{"compound": "amorphous InGaZnO4 of low density (5.24 g/cm³)", "system": "11 O atoms (those within 4 Å of the defect) at an O vacancy holding one H (charge +1; as H on metal; the missing O was bonded to 1 In, 1 Ga and 1 Zn; nearest metals Zn at 1.9 Å, In at 2.2 Å, Zn at 2.7 Å, Ga at 2.9 Å and In at 3.2 Å)", "method": "DFT (r2SCAN)", "remark": "not checked against measurements; a learned potential made the glass; without the cell's charged background, about 0.2 eV higher per unit of positive charge", "mean initial-state O 1s binding-energy shift (relative to the same atoms without the defect) [eV]": 0.09}